First-principles data

* orthorhombic Cs₃IO₅ in Cmcm, small electron polaron: r2SCAN energy gain upon self-trapping 1.52 eV, trap level below the conduction band edge 3.02 eV, lattice distortion energy 1.50 eV, hopping energy barrier E_hop 0.70 eV
* wurtzite gallium mononitride, Sc–Ga complex (Sc_Ga–Gaᵢ): HSE06 (remark: Sc_Ga–Ga_i(+1) has rearranged away from the named sites) pair binding energy for Sc_Ga⁰ + Gaᵢ¹⁺ ⇌ (Sc_Ga–Gaᵢ)¹⁺ (positive if bound) 0.37 eV